Calculated properties

According to transition-state theory on HSE06-D3(BJ)//r2SCAN+rVV10 with a CCSD(T) cluster correction, the reaction SiH3CH3(g) → SiH3* + CH3* (dissociative adsorption) at the two atoms of one dimer (bare Si and bare Si) on hydrogen-passivated (2×1) reconstruction of the silicon (001) surface, outside the reaction site (surface cell area 2.36 nm²) (remark: r2SCAN+rVV10 missed its lab check on barriers) has a log10 of the rate of crossing the barrier in s⁻¹ (from the gas at 1 Torr, per free site, 400 °C) of -6.0, a log10 of the rate of crossing the barrier in s⁻¹ (from the gas at 1 Torr, per free site, 600 °C) of -4.1, a log10 of the rate of crossing the barrier in s⁻¹ (from the gas at 1 Torr, per free site, 800 °C) of -2.8, a log10 of the rate of crossing the barrier in s⁻¹ (from the gas at 1 Torr, per free site, 1000 °C) of -1.9, a log10 of the rate constant of crossing the barrier in s⁻¹ (from the adsorbed state, 400 °C) of 1.8 and a log10 of the rate constant of crossing the barrier in s⁻¹ (from the adsorbed state, 600 °C) of 4.3.